First-principles data

formula; case; method; remark; result
amorphous InGaZnO₄ with a low mass density of 5.24 g cm⁻³; "O atom (bonded to 3 In and 1 Zn; 3.00 Å from the defect) at an O vacancy (charge 0; the missing O was bonded to 1 In, 1 Ga and 1 Zn; nearest metals In at 1.4 Å, Ga at 1.4 Å, Zn at 2.6 Å, Zn at 3.4 Å and Zn at 3.5 Å)"; LAK on r2SCAN geometries; "such values missed their lab check; a learned potential made the glass"; C_Q(¹⁷O) 2.68 MHz
Cl⁻ production by DEA to gas-phase SeO₂Cl₂ with SeO₂Cl as the neutral fragment; -; CCSD(T)//ωB97X-D3(BJ); not checked against measurements; thermodynamic threshold (T = 0 K) -1.47 eV
two-atom system of uncharged Ne and Ga in free space; energetically most favorable electronic state identified; scalar-relativistic r2SCAN; -; "energy difference ΔE between the second-lowest and lowest electronic configurations found at a separation of 0.15 Å 0.27 eV; energy difference ΔE between the second-lowest and lowest electronic configurations found at a separation of 0.2 Å 0.61 eV; energy difference ΔE between the second-lowest and lowest electronic configurations found at a separation of 0.25 Å 0.25 eV; energy difference ΔE between the second-lowest and lowest electronic configurations found at a separation of 0.3 Å 0.78 eV; energy difference ΔE between the second-lowest and lowest electronic configurations found at a separation of 0.35 Å 0.86 eV; energy difference ΔE between the second-lowest and lowest electronic configurations found at a separation of 0.45 Å 0.81 eV"
β-Si₃N₄(0001) bearing 6.0 NH₂ groups and 6.0 NH groups per nm²; reaction N-H* + MoCl5 → N-MoCl4* + HCl (first ligand exchange), surface cell area 1.50 nm²; r2SCAN+rVV10; not checked against measurements; "adsorption energy before reaction, E(adsorbed) − E(separated) -1.50 eV; product-complex energy relative to the separated reactants (products adsorbed, not yet desorbed) -1.10 eV"